Calculations on perovskite BaTiO3 with 1 Sr for Ba and 1 Hf for Ti in 8 formula units (one quasi-random cell, stress-free, space group R3m, pseudocubic axes a ≤ b ≤ c, single domain at 0 K and fixed strain) with r2SCAN+rVV10 with PBEsol's Born charges and ε∞ (remark: this method missed its lab check; the cell is polar, so this may be a frozen ferroelectric's response) yield a relative permittivity ε_r in the c direction from the D–E chord between ±1 MV/cm of 45.9, a polarization change ΔP from 0 to 1 MV/cm along the stiffer of the ±c directions of 3.46 μC/cm2, an electrostatic energy density stored under a c-axis field of 1 MV/cm in the stiffer sense of 1.68 J/cm³, an electric polarisation induced by a 1 MV/cm field in the more polarisable sense of the c axis of 4.49 μC/cm2 and a stored energy density W at E = 1 MV/cm (E ∥ c, softer sense) of 2.38 J/cm³. Calculations on the anatase polymorph of TiO₂ with 1 Gd and 1 Ta incorporated substitutionally at Ti sites for every 16 formula units (lowest arrangement found, stress-free, space group P1, the ideal anatase cell's axes a ≤ b, single domain at 0 K and fixed strain) with PBEsol (remark: the same calculation in r2SCAN+rVV10 missed its lab check; seems to include a switch that may be irreversible; the cell is polar, so this may be a frozen ferroelectric's response) yield a secant permittivity along b between ±1 MV/cm of 86.1, a b-axis induced polarization at E = 1 MV/cm (stiffer bias polarity) of 5.08 μC/cm2, a stored energy density U under an electric field of 1 MV/cm in the less polarizable sense along b of 2.51 J/cm³, a change in polarization on applying 1 MV/cm along the softer of the ±b directions of 9.99 μC/cm2 and a W_st (1 MV/cm, E ∥ b, softer sense) of 2.98 J/cm³. Calculations on perovskite CaTiO3 with 2 Nd for Ca and 2 Al for Ti in 8 formula units (one quasi-random cell, stress-free, space group Pm, pseudocubic axes a ≤ b ≤ c, single domain at 0 K and fixed strain) with LDA (remark: the same calculation in r2SCAN+rVV10 missed its lab check; the perovskite cell's tilts and polarity may come from its cation order; the cell is polar, so this may be a frozen ferroelectric's response; r2SCAN+rVV10 overestimates undoped CaTiO3's permittivity) yield an ε_r along a between E = −1 and +1 MV/cm of 83.7, a P_ind along a at 1 MV/cm of 7.32 μC/cm2 and an energy-storage density W at E = 1 MV/cm (E ∥ a) of 3.32 J/cm³. With PBEsol, we obtain for a superlattice built from repeated rutile TiO₂/ZrO₂ (101) bilayers (3 and 1 cation planes in turn, stress-free, space group P21/c, the ideal rutile cell's axes, single domain at 0 K and fixed strain) (remark: the same calculation in r2SCAN+rVV10 missed its lab check; the rutile cell can't hold a distortion that may lower it; undoped rutile TiO2 comes out much too soft) a dielectric constant κ normal to the layers, averaged over the field range ±1 MV/cm of 154, a ΔP_⊥ at an out-of-plane field of 1 MV/cm of 13.58 μC/cm2 and an energy stored per unit volume at 1 MV/cm along the layer normal of 6.37 J/cm³. Calculations on a rutile TiO₂ supercell of 12 formula units containing 1 titanium vacancy and 4 Sb substituting for Ti (lowest arrangement found, stress-free, space group Pmm2, the ideal rutile cell's axes a ≤ b, single domain at 0 K and fixed strain) with LDA (remark: the same calculation in r2SCAN+rVV10 missed its lab check; the rutile cell can't hold a distortion that may lower it; the cell is polar, so this may be a frozen ferroelectric's response; undoped rutile TiO2 comes out much too soft) yield a secant permittivity along b between ±1 MV/cm of 68.1, an induced polarization ΔP along b at E = 1 MV/cm of 5.94 μC/cm2 and a charged energy density for a b-axis field of 1 MV/cm of 2.73 J/cm³. Calculations on BaTiO₃ perovskite with 2 N on O sites and 1 oxygen vacancy per 8 f.u. (lowest arrangement found, stress-free, space group P1, pseudocubic axes a ≤ b ≤ c, single domain at 0 K and fixed strain) with PBEsol (remark: the same calculation in r2SCAN+rVV10 missed its lab check; seems to include a switch that may be irreversible; the cell is polar, so this may be a frozen ferroelectric's response) yield an ε_r along a between E = −1 and +1 MV/cm of 151, an induced polarization along the a axis at 1 MV/cm for the stiffer field polarity of 10.44 μC/cm2, an a-axis stored energy density U at 1 MV/cm for the stiffer polarity of 4.24 J/cm³, a ΔP_a at E = 1 MV/cm (softer polarity) of 16.15 μC/cm2 and a dielectric energy density under 1 MV/cm applied in the more polarizable sense along a of 4.39 J/cm³. Calculations on SrHfO₃ (perovskite, 8 f.u.) with In-for-Hf substitution (×2) and O vacancy (×1) (lowest arrangement found, stress-free, space group Pm, pseudocubic axes a ≤ b ≤ c, single domain at 0 K and fixed strain) with r2SCAN+rVV10 with PBEsol's Born charges and ε∞ (remark: not checked against measurements) yield an ε_r along a between E = −1 and +1 MV/cm of 25.2, a P_ind along a at 1 MV/cm of 2.14 μC/cm2 and an energy-storage density W at E = 1 MV/cm (E ∥ a) of 1.06 J/cm³. Calculations on Ca₅Ti₄O₁₃ (Ruddlesden-Popper) (stress-free, space group Cmc21, the ideal Ruddlesden-Popper cell's axes a ≤ b, single domain at 0 K and fixed strain) with LDA (remark: the same calculation in r2SCAN+rVV10 missed its lab check; the cell is polar, so this may be a frozen ferroelectric's response) yield a secant permittivity along b between ±1 MV/cm of 107, a b-axis induced polarization at E = 1 MV/cm (stiffer bias polarity) of 9.07 μC/cm2, a stored energy density U under an electric field of 1 MV/cm in the less polarizable sense along b of 4.03 J/cm³, a change in polarization on applying 1 MV/cm along the softer of the ±b directions of 9.73 μC/cm2 and a W_st (1 MV/cm, E ∥ b, softer sense) of 4.56 J/cm³. Calculations on KTaO₃ crystallized in a perovskite lattice ((111) film at +2% biaxial strain, space group Cm, pseudocubic axes a ≤ b ≤ c, single domain at 0 K and fixed strain) with PBEsol (remark: the same calculation in r2SCAN+rVV10 missed its lab check; functionals disagree on how polar it is; seems to include a switch that may be irreversible; the cell is polar, so this may be a frozen ferroelectric's response; the soft mode is very sensitive to the pseudopotentials) yield a through-thickness large-signal dielectric constant κ for a ±1 MV/cm field swing of 267, an out-of-plane ΔP at 1 MV/cm (stiffer polarity) of 20.31 μC/cm2 and an energy stored per unit volume at a through-thickness field of 1 MV/cm of the stiffer polarity of 8.05 J/cm³. With PBEsol, we obtain for BaZrO₃ perovskite with 1 Zr on Ba sites and 1 barium vacancy per 8 f.u. (lowest arrangement found, stress-free, space group Pmm2, pseudocubic axes a ≤ b ≤ c, single domain at 0 K and fixed strain) (remark: not checked against measurements; the cell is polar, so this may be a frozen ferroelectric's response) a secant permittivity along b between ±1 MV/cm of 37.9, an induced polarization ΔP along b at E = 1 MV/cm of 3.27 μC/cm2 and a charged energy density for a b-axis field of 1 MV/cm of 1.64 J/cm³. With PBEsol, we obtain for perovskite (SrZrO₃)_8 containing 1 Zr-site Sc and 1 O-site F (lowest arrangement found, stress-free, space group P1, pseudocubic axes a ≤ b ≤ c, single domain at 0 K and fixed strain) (remark: not checked against measurements; the cell is polar, so this may be a frozen ferroelectric's response) a secant permittivity along b between ±1 MV/cm of 35.6, a b-axis induced polarization at E = 1 MV/cm (stiffer bias polarity) of 3.05 μC/cm2, a stored energy density U under an electric field of 1 MV/cm in the less polarizable sense along b of 1.52 J/cm³, a change in polarization on applying 1 MV/cm along the softer of the ±b directions of 3.08 μC/cm2 and a W_st (1 MV/cm, E ∥ b, softer sense) of 1.54 J/cm³. Calculations on BaTiO₃ perovskite with 2 Ba→K and 2 Ti→Nb substitutions per 8 formula units (one quasi-random cell, stress-free, space group Cm, pseudocubic axes a ≤ b ≤ c, single domain at 0 K and fixed strain) with r2SCAN+rVV10 with PBEsol's Born charges and ε∞ (remark: this method missed its lab check; the cell is polar, so this may be a frozen ferroelectric's response) yield a secant permittivity along b between ±1 MV/cm of 106, a b-axis induced polarization at E = 1 MV/cm (stiffer bias polarity) of 8.97 μC/cm2, a stored energy density U under an electric field of 1 MV/cm in the less polarizable sense along b of 3.80 J/cm³, a change in polarization on applying 1 MV/cm along the softer of the ±b directions of 9.64 μC/cm2 and a W_st (1 MV/cm, E ∥ b, softer sense) of 4.46 J/cm³. With LDA, we obtain for rutile TiO₂ with 1 Ti replaced by W and 2 O by N in a supercell of 16 formula units (lowest arrangement found, stress-free, space group Fmm2, the ideal rutile cell's axes a ≤ b, single domain at 0 K and fixed strain) (remark: the same calculation in r2SCAN+rVV10 missed its lab check; the cell is polar, so this may be a frozen ferroelectric's response; undoped rutile TiO2 comes out much too soft) a secant permittivity along b between ±1 MV/cm of 177, an induced polarization ΔP along b at E = 1 MV/cm of 15.54 μC/cm2 and a charged energy density for a b-axis field of 1 MV/cm of 6.89 J/cm³. With LDA, we obtain for Sr₄Hf₃O₁₀ (Ruddlesden-Popper) ((001) film at 0% biaxial strain, space group P21/c, the ideal Ruddlesden-Popper cell's axes a ≤ b, single domain at 0 K and fixed strain) (remark: not checked against measurements; the Ruddlesden-Popper cell can't hold tilts that may lower it) a through-thickness large-signal dielectric constant κ for a ±1 MV/cm field swing of 19.2, a through-thickness polarization induced by a 1 MV/cm field of 1.61 μC/cm2 and a stored energy density at an out-of-plane field of 1 MV/cm of 0.81 J/cm³. With r2SCAN+rVV10 with PBEsol's Born charges and ε∞, we obtain for NaTaO₃ crystallized in a perovskite lattice ((111) film at +2% biaxial strain, space group P21/c, pseudocubic axes a ≤ b ≤ c, single domain at 0 K and fixed strain) (remark: this method missed its lab check; the soft mode is very sensitive to the pseudopotentials) a through-thickness large-signal dielectric constant κ for a ±1 MV/cm field swing of 142, a through-thickness polarization induced by a 1 MV/cm field of 12.48 μC/cm2 and a stored energy density at an out-of-plane field of 1 MV/cm of 5.59 J/cm³. Calculations on rock-salt SrO with 4 Mg for Sr in 16 formula units (one quasi-random cell, stress-free, space group P1, pseudocubic axes a ≤ b ≤ c, single domain at 0 K and fixed strain) with r2SCAN+rVV10 with PBEsol's Born charges and ε∞ (remark: not checked against measurements) yield an ε_r along a between E = −1 and +1 MV/cm of 23.9, an induced polarization along the a axis at 1 MV/cm for the stiffer field polarity of 2.01 μC/cm2, an a-axis stored energy density U at 1 MV/cm for the stiffer polarity of 1.00 J/cm³, a ΔP_a at E = 1 MV/cm (softer polarity) of 2.04 μC/cm2 and a dielectric energy density under 1 MV/cm applied in the more polarizable sense along a of 1.04 J/cm³. Calculations on SrHfO₃ perovskite with 2 Nd on Sr sites and 1 strontium vacancy per 8 f.u. (lowest arrangement found, stress-free, space group Pm, pseudocubic axes a ≤ b ≤ c, single domain at 0 K and fixed strain) with r2SCAN+rVV10 with PBEsol's Born charges and ε∞ (remark: not checked against measurements) yield an ε_r along a between E = −1 and +1 MV/cm of 26.6, an induced polarization along the a axis at 1 MV/cm for the stiffer field polarity of 2.25 μC/cm2, an a-axis stored energy density U at 1 MV/cm for the stiffer polarity of 1.11 J/cm³, a ΔP_a at E = 1 MV/cm (softer polarity) of 2.28 μC/cm2 and a dielectric energy density under 1 MV/cm applied in the more polarizable sense along a of 1.14 J/cm³. Calculations on rutile TiO₂ with 1 Ti replaced by Lu and 1 O by F in a supercell of 16 formula units (lowest arrangement found, stress-free, space group Cm, the ideal rutile cell's axes a ≤ b, single domain at 0 K and fixed strain) with PBEsol (remark: the same calculation in r2SCAN+rVV10 missed its lab check; the rutile cell can't hold a distortion that may lower it; seems to include a switch that may be irreversible; the cell is polar, so this may be a frozen ferroelectric's response; undoped rutile TiO2 comes out much too soft) yield a relative permittivity ε_r in the c direction from the D–E chord between ±1 MV/cm of 389, a polarization change ΔP from 0 to 1 MV/cm along the stiffer of the ±c directions of 32.20 μC/cm2, an electrostatic energy density stored under a c-axis field of 1 MV/cm in the stiffer sense of 6.90 J/cm³, an electric polarisation induced by a 1 MV/cm field in the more polarisable sense of the c axis of 36.52 μC/cm2 and a stored energy density W at E = 1 MV/cm (E ∥ c, softer sense) of 7.54 J/cm³. With r2SCAN+rVV10 with PBEsol's Born charges and ε∞, we obtain for a (100) superlattice of rutile TiO2 and HfO2 (7 and 1 cation planes in turn, stress-free, space group P2/m, the ideal rutile cell's axes, single domain at 0 K and fixed strain) (remark: this method missed its lab check; the rutile cell can't hold a distortion that may lower it; functionals disagree on whether it's polar; undoped rutile TiO2 comes out much too soft) a dielectric constant κ normal to the layers, averaged over the field range ±1 MV/cm of 132, a ΔP_⊥ at an out-of-plane field of 1 MV/cm of 11.58 μC/cm2 and an energy stored per unit volume at 1 MV/cm along the layer normal of 5.58 J/cm³. Calculations on SrHfO₃ (perovskite, 8 f.u.) with Na-for-Sr substitution (×2) and O vacancy (×1) (lowest arrangement found, stress-free, space group Pm, pseudocubic axes a ≤ b ≤ c, single domain at 0 K and fixed strain) with LDA (remark: not checked against measurements) yield a relative permittivity ε_r in the c direction from the D–E chord between ±1 MV/cm of 26.7, an electric-field-induced polarisation in the c direction at 1 MV/cm of 2.28 μC/cm2 and an energy-storage density W at E = 1 MV/cm (E ∥ c) of 1.14 J/cm³. With LDA, we obtain for perovskite BaTiO3 with 1 Ga for Ti and 1 interstitial H in 8 formula units (lowest arrangement found, stress-free, space group P1, pseudocubic axes a ≤ b ≤ c, single domain at 0 K and fixed strain) (remark: the same calculation in r2SCAN+rVV10 missed its lab check; the cell is polar, so this may be a frozen ferroelectric's response) an ε_r along a between E = −1 and +1 MV/cm of 149, an induced polarization along the a axis at 1 MV/cm for the stiffer field polarity of 12.44 μC/cm2, an a-axis stored energy density U at 1 MV/cm for the stiffer polarity of 5.44 J/cm³, a ΔP_a at E = 1 MV/cm (softer polarity) of 13.74 μC/cm2 and a dielectric energy density under 1 MV/cm applied in the more polarizable sense along a of 4.33 J/cm³. Calculations on perovskite (BaTiO₃)_8 containing 2 Ba-site Sr and 2 Ti-site Hf (one quasi-random cell, stress-free, space group Cm, pseudocubic axes a ≤ b ≤ c, single domain at 0 K and fixed strain) with LDA (remark: the same calculation in r2SCAN+rVV10 missed its lab check; seems to include a switch that may be irreversible; the cell is polar, so this may be a frozen ferroelectric's response) yield a secant permittivity along b between ±1 MV/cm of 172, a b-axis induced polarization at E = 1 MV/cm (stiffer bias polarity) of 5.25 μC/cm2, a stored energy density U under an electric field of 1 MV/cm in the less polarizable sense along b of 2.47 J/cm³, a change in polarization on applying 1 MV/cm along the softer of the ±b directions of 24.95 μC/cm2 and a W_st (1 MV/cm, E ∥ b, softer sense) of 5.73 J/cm³. With LDA, we obtain for perovskite (BaTiO₃)_8 containing 4 Ba-site Bi and 4 Ti-site Sc (one quasi-random cell, stress-free, space group Cc, pseudocubic axes a ≤ b ≤ c, single domain at 0 K and fixed strain) (remark: the same calculation in r2SCAN+rVV10 missed its lab check; the cell is polar, so this may be a frozen ferroelectric's response) a secant permittivity along b between ±1 MV/cm of 53.5, a b-axis induced polarization at E = 1 MV/cm (stiffer bias polarity) of 4.27 μC/cm2, a stored energy density U under an electric field of 1 MV/cm in the less polarizable sense along b of 2.09 J/cm³, a change in polarization on applying 1 MV/cm along the softer of the ±b directions of 5.01 μC/cm2 and a W_st (1 MV/cm, E ∥ b, softer sense) of 2.60 J/cm³. With PBEsol, we obtain for rutile TiO₂ codoped with 1 Bi_Ti and 1 Ta_Ti per 16 f.u. (lowest arrangement found, stress-free, space group P1, the ideal rutile cell's axes a ≤ b, single domain at 0 K and fixed strain) (remark: the same calculation in r2SCAN+rVV10 missed its lab check; the rutile cell can't hold a distortion that may lower it; functionals disagree on how polar it is; seems to include a switch that may be irreversible; the cell is polar, so this may be a frozen ferroelectric's response; undoped rutile TiO2 comes out much too soft) a relative permittivity ε_r in the c direction from the D–E chord between ±1 MV/cm of 405, a polarization change ΔP from 0 to 1 MV/cm along the stiffer of the ±c directions of 27.32 μC/cm2, an electrostatic energy density stored under a c-axis field of 1 MV/cm in the stiffer sense of 10.17 J/cm³, an electric polarisation induced by a 1 MV/cm field in the more polarisable sense of the c axis of 44.21 μC/cm2 and a stored energy density W at E = 1 MV/cm (E ∥ c, softer sense) of 10.25 J/cm³.